First-principles data

Calculations on Ga5ScN6 (R3) with MACE-MPA-0 (machine-learned potential) (remark: without LO-TO splitting) yield a maximum zone-center phonon frequency (no LO-TO splitting) of 636 cm-1.
With PBEsol, we obtain for Ge2SSe (R-3m) (remark: without LO-TO splitting) a maximum zone-center phonon frequency (no LO-TO splitting) of 245 cm-1.
Calculations on cubic TaBiBa2O6 (Fm-3m) (uniaxial strain ∥ [001]: +1.5%, transverse dimensions constant) with PET-MAD-S 1.6+D3(BJ) (machine-learned potential) (remark: without LO-TO splitting) yield a maximum zone-center phonon frequency (no LO-TO splitting) of 784 cm-1.
With PBE, we obtain for Hg2O (Pn-3m) (remark: without LO-TO splitting) a maximum zone-center phonon frequency (no LO-TO splitting) of 290 cm-1.
With GFN1-xTB (tight binding), we obtain for In5PAs4 (R3m) (remark: without LO-TO splitting) a maximum zone-center phonon frequency (no LO-TO splitting) of 336 cm-1.
With PET-OMat-S (machine-learned potential), we obtain for InGa5As6 (P3m1) (remark: without LO-TO splitting) a maximum zone-center phonon frequency (no LO-TO splitting) of 258 cm-1.
With PET-OMat-S (machine-learned potential), we obtain for MoNb2ZrN4 (P3m1) (remark: without LO-TO splitting) a maximum zone-center phonon frequency (no LO-TO splitting) of 523 cm-1.
Calculations on PtAg4 (Immm) with PBEsol (remark: without LO-TO splitting) yield a maximum zone-center phonon frequency (no LO-TO splitting) of 175 cm-1.